Simulation summary

TiAuZn2 (space group F-43m) by PET-MAD-S 1.6 (machine-learned potential) -> lowest zone-center optical phonon frequency (negative if imaginary) 115.5 cm-1
hexagonal YSH (space group #194) by DFT (r2SCAN) -> density 4.451 g/cm³, average nearest-neighbor distance ⟨d_NN⟩ 2.400 Å, unit cell dimension a 3.761 Å, unit cell dimension c 7.429 Å, average nearest-neighbor distance at the 12-coordinate S site 2.857 Å